DFT results

Within optB88-vdW, O2SnZn [P4mm] is found to have an enthalpy of formation of -1.42 eV per atom.